Simulation summary

| Crystal | Case | Method | Remark | Shortest Cl-Ta bond length between adsorbate and surface [Å] | Shortest Al-Ta bond length between adsorbate and surface [Å] | Maximum change in Al–Cl bond length upon adsorption [Å] |
|---|---|---|---|---|---|---|
| adsorption of AlCl3 on Ta-terminated θ-TaN(0001) (bare) | adsorbed as the whole molecule, 1.12 per square nanometre | r²SCAN+rVV10 | the surface is metastable, as it has a lower form; at best metastable, as a reacted form is lower in r2SCAN+rVV10 | 2.75 | 2.76 | 0.116 |